Computed values

formula	system	method	remark	intensity-weighted average harmonic wavenumber [cm-1]	anharmonic frequency (Morse estimate) [cm-1]	harmonic freq. (deuterated, H → D) [cm-1]
α-cristobalite SiO₂(101) slab bearing 4.9 single silanols (≡Si-OH) per square nanometer of surface	band of the symmetric C-H stretch of CH3 bonded to Si (3 modes per cell) at the reacting site before the step O-SiMe3* + ZrCp(NMe2)3 → O-Zr(C5H5)(NMe2)2* + SiMe3(NMe2) (earlier: SiMe3(NMe2) binds at O-H and loses NMe2 as HNMe2), lateral cell size 1.6 nm²	r²SCAN+rVV10	such values missed their lab check in r2SCAN+rVV10	3008	2882	2162